We ran r2SCAN+rVV10 on the reaction OH* + MeOH → OMe* + H2O (surface group's replacement) on hydroxylated hexagonal La₂O₃(0001) surface with 10.0 OH/nm² (1.20 nm² cell) (remark: not checked against measurements; a higher saddle may lie on the way; the barrier may be largely the molecule's release from another site; the saddle covers only part of the step) and found that its transition-state energy relative to the adsorbed state is 0.65 eV, its ETS relative to separated reactants is -0.43 eV, its reverse barrier from the adsorbed products is 0.10 eV and its energetic span of the reaction path, desorption included (largest rise from any state to a later one) is 0.99 eV.
We ran r2SCAN ΔSCF on an O atom (neighbours Ga at 1.99 Å (which has 5 O), Ga at 2.04 Å (5 O), In at 2.13 Å (4 O), In at 2.20 Å (6 O); 2.48 Å from the defect) at interstitial H (charge -1; as H on metal; nearest metals Ga at 1.7 Å, In at 1.9 Å, Ga at 2.8 Å, Ga at 3.0 Å and Ga at 3.0 Å) in amorphous indium gallium zinc oxide with an atomic ratio of In:Ga:Zn = 2:3:1 (remark: not checked against measurements; a learned potential made the glass; usually not the lowest form at this charge; without the cell's charged background, about 0.2 eV higher per unit of positive charge) and found that its O 1s binding energy relative to the average for oxygen in the defect-free film is -0.26 eV.
We ran r2SCAN+rVV10 on an m-Hf₀.₅Zr₀.₅O₂ (1̄11) slab in vacuum (P21/c, 6 cation layers) (Hf and Zr in alternate planes, with 2 H2O taken up on each face per 44 Å² cell) (remark: not checked against measurements; sensitive to the arrangement of H) and found that its average bond length of OH bonded to 2 cations on the surface with the higher vacuum level is 2.20 Å, its mean QTAIM charge of OH bonded to 2 cations at the surface with the higher vacuum energy level is -0.69 e, its mean bond distance of H₂O attached to 1 cation on the side with the higher vacuum level is 2.31 Å and its average H₂O Bader charge on the termination with the higher vacuum level (species bound to 1 cation) is 0.01 e.
We ran r2SCAN+rVV10 on rev-vdW-DF2 geometries on an ordered monolayer of the phosphonic acid C11H26NO3P (R-PO(OH)2 → RPO3H* + ½ H2, R = 11-aminoundecyl) on bare Ir(111) (4.49 molecules per nm², 2 per cell) (remark: not checked against measurements) and found that its surface work function prior to functionalisation is 5.64 eV.
When a freestanding (110) thin film (t = 3.95 nm) of OsSi (osmium monosilicide) (space group Pm3̄m) (19 atomic layers) is calculated with PBEsol on rescaled r2SCAN geometries (remark: not checked against measurements), the excess energy with respect to bulk at 0 K is 0.083 eV per atom and the excess energy normalized by the nominal surface area at 0 K is 2.06 J/m^2.
When the reaction O-H* + Si2Cl6 → O-Si(SiCl3)Cl2* + HCl (first ligand exchange; SiCl3 = trichlorosilyl) on hydroxylated rutile SnO₂(110) with terminal OH at 4.7 nm⁻² and bridging OH at 4.7 nm⁻² (1.29 nm² cell) is calculated with ωB97M-V//r2SCAN+rVV10 (remark: not checked against measurements; sensitive to the slab's thickness), the adsorption energy before reaction (negative if bound) is -0.57 eV, the net reaction energy including product desorption, from separated reactants to separated products is -0.70 eV, the reaction energy at the most stable site found, from separated reactants to separated products is -0.78 eV, the E(adsorbed products) − E(separated reactants), before desorption is -0.87 eV and the ΔE_des of the gaseous product is 0.17 eV.
We ran ωB97M-V/SMD//B3LYP-D4 on aqueous-phase scission of the silicon–nitrogen bond in SiF₃-N(CH₃)SiH₃ (a molecular model for SiCN) by H₃PO₄ (3 further explicit waters, etchant at 1 mol/L, associative path) (remark: this method missed its lab check) and found that its Gibbs energy change ΔG for forming the prereaction complex from the separated reactants at 25 °C is 30.1 kJ mol⁻¹, its first transition-state free energy referenced to the reactants at infinite separation (silicon–oxygen bond formation, 25 °C) is 35.5 kJ mol⁻¹, its Gibbs free energy at 25 °C of adduct intermediate Int1 referenced to the infinitely separated reactants is 18.1 kJ mol⁻¹, its ΔG of TS2 vs. separated reactants (H transfer, 25 °C) is 32.7 kJ mol⁻¹, its Gibbs free energy change from the separated reactants to the second intermediate, an adduct, at 25 °C is -15.0 kJ mol⁻¹ and its ΔG‡ for Si-O bond formation via TS3 measured from the separated reactants at 25 °C is 7.4 kJ mol⁻¹.
When the recoil ejection of Al from the surface of AlN(10-10), with one OH on each top Al and one H on each top N (kick along the outward normal to the Al atom, which has 4 Al-N bonds to the surface and lies 3.09 Å below the highest atom, 0.93 nm² cell at 0 K, one trajectory after a recoil of 24.74 eV) is calculated with r2SCAN molecular dynamics, the sphere-integrated magnetic moment on the Al after 33.95 fs is 0.14 μ_B, the sphere-integrated magnetic moment on the Al after 40.93 fs is 0.00 μ_B, the sphere-integrated magnetic moment on the Al after 48.95 fs is 0.00 μ_B, the sphere-integrated magnetic moment on the Al after 57.21 fs is 0.00 μ_B, the sphere-integrated magnetic moment on the Al after 68.11 fs is 0.00 μ_B and the sphere-integrated magnetic moment on the Al after 81.44 fs is 0.04 μ_B.
When the reaction Cl(g) → Cl(surface) on Cl-covered Co(0001) at a coverage of 1.6 Cl atoms/nm², starting from the clean surface (0.63 nm² cell) is calculated with RPBE//r2SCAN+rVV10 (remark: r2SCAN+rVV10 missed its lab check), the average reaction energy from zero to this coverage is -3.19 eV.
We ran r2SCAN on the recoil ejection of HfF from the surface of reconstructed clean monoclinic HfO₂(001) in which each replaced O then gave way to 2 F, at 2.8 per nm² (kick along the outward normal to the group HfF as a whole with ligands that it shared with its neighbours, which has 4 Hf-O, 1 Hf-F and 1 F-Hf bonds to the surface and whose Hf lies 1.21 Å below the highest atom, 1.06 nm² cell at 0 K) (remark: on a coarse k-mesh that may miss the band edges) and found that its computed slab band gap before the recoil is 4.29 eV.
We ran r2SCAN molecular dynamics on the recoil ejection of AlF from the surface of fluorinated α-Al2O3(0001), with 15.3 bridging F per nm², then modified (O replaced by 2 F: 0.7 per nm²) (kick along the outward normal to the group AlF as a whole with ligands that it shared with its neighbours, which has 2 Al-O, 3 Al-F and 1 F-Al bonds to the surface and whose Al lies 3.50 Å below the highest atom, 1.37 nm² cell at 0 K) (remark: not checked against measurements) and found that its estimated kinetic energy of outward center-of-mass motion of escaped Al₂F₆ for a recoil of 14.5 eV is 0.32 eV, its estimated kinetic energy of outward center-of-mass motion of escaped Al₂F₆ for a recoil of 19.73 eV is 1.78 eV and its estimated kinetic energy of outward center-of-mass motion of escaped Al₂F₆ for a recoil of 20.82 eV is 2.01 eV.
When an O atom (bonded to 2 In and 1 Zn; 3.59 Å from the defect) at an O vacancy with one H 4.4 Å away (charge -1; as H on metal; the missing O was bonded to 2 In and 2 Zn; the metals nearest to the vacant site are In at 1.8 Å, In at 2.0 Å, Zn at 2.2 Å, Zn at 3.2 Å and In at 3.5 Å) in indium zinc oxide (amorphous, 2 In per 1 Zn) is calculated with r2SCAN (remark: such values missed their lab check; a learned potential made the glass; the structure isn't a minimum in HSE06; it may ionize in a larger cell; metals trap two of the electrons, and in HSE06 such forms are almost never as stable as charge +1), the ¹⁷O quadrupole coupling constant (C_Q) is 5.14 MHz and the asymmetry ηQ of the quadrupole coupling tensor is 0.07.
We ran LC-ωPBE-D3(BJ)/SMD//B3LYP-D4 on the SnF₃-NHSn(OH)₃ + HF₂⁻ reaction in water (Sn–N cleavage, cluster model of an oxidized Sn nitride surface) (3 further explicit waters, etchant at 1 mol/L, a path on which the metal first binds the new group) (remark: this method missed its lab check; includes the metal's uptake of water; the metal may hold too few waters; forms with a further bridge, which can be much lower, were left out) and found that its Gibbs energy change ΔG for forming the prereaction complex from the separated reactants at 25 °C is -159.0 kJ mol⁻¹, its Gibbs energy of activation for TS1 measured from the separated reactants (Sn-F formation and H transfer, 25 °C) is -123.7 kJ mol⁻¹, its Gibbs energy change at 25 °C from the separated reactants to the first intermediate (bond uncleaved, metal bearing a new group other than water) is -202.7 kJ mol⁻¹, its Gibbs energy of the second transition state relative to the separated reactants (Sn-F forms, Sn-O breaks and H transfer, 25 °C) is -129.2 kJ/mol, its Gibbs energy of the 2nd intermediate with respect to the infinitely separated reactants at 25 °C (bond retained, new group other than water coordinated to the metal) is -221.9 kJ mol⁻¹ and its Gibbs energy of the third transition state relative to the separated reactants (Sn-O forms, Sn-N breaks and H transfer, 25 °C) is -105.0 kJ/mol.
We ran ωB97X-D3(BJ) on the transition state for protolytic elimination of HBr from NbBr₅ + CH₃CH(CH₃)OH to form Nb(CH₃CH(CH₃)O)Br₄ in the gas phase (singlet path) and found that its abs(ν_imag) is 830 1/cm and its Hirshfeld charge of the first reactant fragment is -0.04 e.
When H₂ on Si-terminated tetragonal WSi₂(112) with 12.1 preadsorbed Si atoms/nm² (1.24 nm² cell) is calculated with rev-vdW-DF2, the net atoms-in-molecules (AIM) charge of the adsorbate is -0.01 e, the Δφ on adsorption is -0.02 eV and the highest harmonic vibrational frequency of the adsorbate is 4264 1/cm.
When a ferroelectric Pca2_1 Hf₀.₅Zr₀.₅O₂(001) film sandwiched between N-terminated TiN(111) electrodes under short-circuit conditions (8 cation planes thick, ordered alloy, rock-salt TiN strained to fit the film, abrupt single-domain model, polarization counted from cubic fluorite) is calculated with LDA on r2SCAN+rVV10 geometries (remark: the same calculation in r2SCAN+rVV10 missed its lab check; an electrode reconstructed; includes any change in the interface's bonding), the Φn(P away from electrode) − Φn(P toward electrode) is -1.44 eV.
When the first intermediate in the aqueous cleavage of the Si-Si bond of Si(OH)3-SiH(SiH3)2 (a cluster model of silicon) by HF (3 further explicit waters, etchant at 1 mol/L, associative path; at this point: adduct) is calculated with B3LYP-D4/C-PCM, the Si–Si distance to the leaving group is 2.353 Å, the Si-F bond length (entering group) is 1.761 Å and the angle between the newly bound group and the leaving group at the reaction center is 88 °.
We ran HSE06 on Ir_Zr in monoclinic zirconia (charge -2, spin 1/2, about C1 symmetry, nucleus: O with 1 Ir at 1.99 Å and 3 Zr at 2.12 to 2.28 Å, 1.99 Å from the atom with the most spin) (remark: this charge is never the stable one) and found that its isotropic part of the ¹⁷O hyperfine tensor is -4.27 MHz, its anisotropic ¹⁷O hyperfine coupling constant b (A∥ = a + 2b) is -9.65 MHz, its electric quadrupole interaction constant eQV_zz/h of O-17 is -2.53 MHz, its asymmetry of the EFG tensor is 0.78, its ∫(ρ↑ − ρ↓) dV over the atom's Voronoi cell is 0.063 electrons and its s-orbital spin population in the atom's PAW sphere is 0.001 electrons.
When Pca2₁ Hf₀.₅Zr₀.₅O₂ with an uncompensated oxygen-vacancy concentration of 3.12% of the O sublattice ((111) film at +2% biaxial strain, one quasi-random Hf16Zr16O62 cell, uniform polarization reversal with the polar and spacer layers swapping roles) is calculated with PBEsol (remark: not checked against measurements), the ΔE between final and initial polarization states, E_final − E_initial, with dopants kept on their original sites is 11.6 meV per formula unit and the c-axis spontaneous polarization, half the polarization change on switching is 50.4 μC/cm2.
We ran r2SCAN+rVV10//rev-vdW-DF2 on the reaction Rh(hfac)* + O* → Rh* + CF3C(O)2CHC(CF3)O* on Rh(100) (hfac: hexafluoroacetylacetonate) (remark: this method puts whole depositions too far uphill; a bond is so stretched that an adsorbate may be little more than its pieces) and found that its surface reaction energy ΔE, each adsorbate in its own cell is 0.69 eV.
When a Zn atom (neighbours O at 1.87, 1.91, 1.95 and 2.31 Å; nearest metal Zn at 2.59 Å; 4.52 Å from the defect) at an O vacancy holding one H (charge 0; as H on metal; the missing O was bonded to 5 Zn; nearest metals Zn at 2.0 Å, Zn at 2.2 Å, Zn at 2.2 Å, Zn at 2.4 Å and Zn at 2.5 Å) in gallium zinc oxide (amorphous, 1 Ga per 5 Zn) is calculated with HSE06 on r2SCAN geometries (remark: not checked against measurements; a learned potential made the glass; it may ionize in a larger cell; the isotropic part lacks core polarization; this form is never the stable one in HSE06), the a_iso(⁶⁷Zn) is 19.4 MHz, the ⁶⁷Zn hyperfine principal value (smallest in magnitude) is 18.6 MHz, the intermediate-magnitude principal value of the ⁶⁷Zn hyperfine tensor is 19.0 MHz and the ⁶⁷Zn hyperfine coupling Azz (largest-magnitude principal value) is 20.6 MHz.
We ran ωB97M-V/SMD//B3LYP-D4 with no outer waters on [Ru(C₆H₅O₇)(H₂O)₃]- in aqueous media (octahedral, singlet, ligand bound by 1 alcohol OH and 2 carboxyl O, protonated at coordinated alcohol O; ligand, in any protonation state: citrate) and found that its IAO-derived charge on the ruthenium atom is 0.88 e, its ligand IAO charge, citrate is -2.33 e, its average IAO charge per water ligand is 0.15 e and its partial charge on the most positive H atom from intrinsic atomic orbital analysis is 0.433 e.
We ran HISS on near-interfacial V_O defect with one F atom added, a-Al₂O₃ on a-SiO₂ (2.1 Å into the amorphous Al2O3 from interface 1) (remark: one site in one model; shallow levels aren't counted; includes a wider rearrangement of the stack) and found that its stable charge state at the a-Al₂O₃ VBM is 1 e and its q(EF = E_CBM), a-Al₂O₃ is -1 e.
When bcc W Σ5 (210)[001] symmetrical tilt grain boundary with P impurity (substituting on the most compressed W site, one solute atom per 0.90 nm²) is calculated with r2SCAN (remark: this method missed its lab check; may depend strongly on the coverage), the E_seg relative to a substitutional site in bulk W (negative if bound) is -1.27 eV.